Formula & Symmetry & System & Functional & Remark & Defect formation energy [eV] \\
\hline
AlB$_{2}$P$_{2}$As & Cmc2$_{1}$ & neutral arsenic-site vacancy, 72-atom cell, from the pure elements & SCAN+rVV10 & doubtful: it includes the strain energy of another functional's geometry & 3.4 \\
Lu4Rh7Ge6 & Im-3m & neutral Rh vacancy (6-fold site), 34-atom cell, from the pure elements & r2SCAN+SOC & doubtful: it includes the strain energy of another functional's geometry & 3.5 \\
Sn$_{2}$Si$_{3}$ & Cm & neutral silicon-site vacancy (site 2 of 6), 30-atom cell, Si-rich & HSE & doubtful: it includes the strain energy of another functional's geometry & 1.7 \\
Ga$_{2}$In$_{6}$N$_{5}$As$_{3}$ & P3m1 & neutral indium-site vacancy (site 3 of 6), 48-atom cell, from the pure elements & SevenNet-l3i5 (machine-learned potential) & - & 4.0 \\